DFT results

We ran r2SCAN+rVV10 on the reaction Nb-O + CH3OH → Nb-OCH3 + H-O of one molecule with one Nb-O bond in amorphous Nb<sub>2</sub>O<sub>5</sub> network (one bond chosen for product stability, 1.8 Å long, coordination 5 O at the attacked Nb and 2 Nb at the leaving O, angle at that O 142°) (remark: a learned potential made the glass; other bonds change too) and found that its zero-point correction ΔE<sub>ZPE</sub> for the intact molecule adjacent to the bond before reaction (vs. isolated molecule and pristine glass) is 0.08 eV. We ran RPBE on grain-boundary diffusion of Si along the (20-21)[1-210] symmetric tilt boundary of hcp Ru (remark: the same calculation in r2SCAN missed its lab check) and found that its ΔE for moving the solute from its most stable bulk Ru site to the segregation site (negative = downhill) is -0.64 eV.